Calculations on Pt3Te2 in R32, No. 155 with r²SCAN+rVV10 (remark: with spin-orbit coupling) yield an energy above competing phases of 83 meV/atom.